{"formula": "InGaZnO₄ in the amorphous phase", "case": "In atom (neighbours O at 2.01, 2.13, 2.25, 2.49 and 2.58 Å; nearest metal Ga at 3.13 Å; 2.06 Å from the defect) with the most spin in its sphere at an O vacancy (charge +1; the missing O was bonded to 3 In and 1 Zn; nearest metals In at 2.1 Å, In at 2.3 Å, In at 2.4 Å, Zn at 2.4 Å and Zn at 3.0 Å)", "xc": "HSE06 on r2SCAN geometries", "remark": "a learned potential made the glass; it may ionize in a larger cell; this form is never the stable one in HSE06", "s-like net spin within the atom's PAW radius [electrons]": 0.121, "n_p↑ − n_p↓ within the atomic PAW sphere [electrons]": 0.057, "atomic d spin population ρ_d within the PAW radius [electrons]": 0.002}